Calculated properties

ZrTiSe4 (zirconium titanium selenide) [#10]
functional: HSE12s
electronic density of states near the Fermi level (within about 0.4 eV): 0.041 states/eV per atom